Na3Li3CrBr8 (C2/m)
functional: HSE
calculated band gap: 2.66 eV

CsCdMnCl5 (C2/c)
functional: HSE
calculated band gap: 4.45 eV

Ba2YGaS5 (Cmc21)
functional: HSE
calculated band gap: 2.66 eV

Hg2IrBr8 (C2/m)
functional: HSE
calculated band gap: 0.86 eV

Cs3CaTc2O8 (P-3m1)
functional: HSE
calculated band gap: 0.00 eV

Rb4Pr3BiS8 (R-3m)
functional: HSE
remark: 4f levels left out
calculated band gap: 3.09 eV

NaBr3 (Pnma)
functional: HSE
calculated band gap: 3.23 eV

ZnInGaBr4 (P21/m)
functional: r2SCAN+rVV10
calculated band gap: 2.99 eV